Simulation summary

We ran DFT-PBEsol on Al2AsHTe (P3m1) and found that its volume is 23.8 Å³ per atom.